Simulation summary

Q: What does r2SCAN+rVV10 on rev-vdW-DF2 geometries give for an ordered monolayer of the amine C4H11N (R-NH2 → RNH2*, R = butyl) on clean Ni(111) (Γ = 5.5 molecules nm⁻², 2/cell) (remark: not checked against measurements; uncertain by about 0.2 μB)?
A: The ΔM_spin of the FM slab upon adsorption is -0.4 μB per molecule.

Q: What does optB88-vdW on rev-vdW-DF2 geometries give for an ordered monolayer of the phosphonic acid C10H6F17O3P (R-PO(OH)2 → RPO3* + H2, R = 1H,1H,2H,2H-perfluorodecyl) on bare Co(0001) (3.81 molecules per nm², 2 per cell) (remark: not checked against measurements; uncertain by about 0.2 μB)?
A: The ΔM_spin of the FM slab upon adsorption is 0.2 μB per molecule.